ordered Pt2AgSe1.5S1.5 in P3m1; HSE06 hybrid DFT; calculated band gap: 0.86 eV
NaO2Tl in I41/amd, (101) facet, t_film = 8.5 Å; DFT-LDA (remark: doubtful: it includes the strain energy of another functional's geometry); surface formation energy: 0.66 J m-2
PPdSc in P31m, Ag_Pd defect, 1 of 9 replaced; HSE06 hybrid DFT (remark: doubtful: it includes the strain energy of another functional's geometry); substitution energy: 1.87 eV
Ni6PdPt2 in P42/mnm, (100) facet, t_film = 11.5 Å; EAM (force field); surface formation energy: 2.47 J m-2
ScCu6Si2 in P4/mmm; GGA-PBEsol; density of states within about 0.4 eV of the Fermi energy: 0.346 states/eV per atom
Br2Li4NNa in R-3m; GGA-PBEsol; electron effective mass: 0.31 m0
Hg3ZnSe4 in I-42m; r2SCAN+SOC (remark: doubtful: it includes the strain energy of another functional's geometry); formation enthalpy: -0.42 eV per atom
Hf2N5NbZr2 in I4mm, (110) facet, t_film = 9.0 Å; vdW-DF3-opt1; density of states within about 0.2 eV of the Fermi energy: 0.304 states/eV per atom
MoPdV2 in P4/mmm, (110) facet, t_film = 4.3 Å; HSE06 hybrid DFT (remark: doubtful: it includes the strain energy of another functional's geometry); surface formation energy: 2.09 J m-2
Ir2VZn in P4/mmm, (110) facet, t_film = 9.9 Å; r2SCAN meta-GGA; work function φ: 5.03 eV
Ca2AlTaO6 in P21/c; SevenNet-l3i5 (machine-learned potential); min. optical phonon freq. at Γ (imag. as negative): 97.87 cm⁻¹
ordered Cd0.6Zn0.4Se0.2Te0.8 in Imm2, (010) facet, t_film = 8.8 Å; HSE06 hybrid DFT; calculated band gap: 2.06 eV
6H-ZnS in P63mc, Ti substituting for Zn (site 1 of 3), 1 in 18; revPBE0; calculated occupied-unoccupied gap: 2.445 eV; net spin magnetization integrated over the cell: 2 μB; maximum local spin moment: 1.582 μB
Hf2PdSi2 in Immm; r2SCAN+SOC; calculated band gap: 0.00 eV
SrSn2Te3 in C2/m, Sb substituting for Te (site 1 of 2), 1 in 15; optB86b-vdW (remark: doubtful: it includes the strain energy of another functional's geometry); substitution energy: 1.51 eV
Co2Ni3Pt4 in C2/m; GGA-PBEsol; formation enthalpy: -0.08 eV per atom